{"compound": "ordered In0.75Ga0.25Te0.25Se0.75", "space_group": "P3m1, No. 156", "method": "PBEsol", "computed smallest direct gap [eV]": 0.188}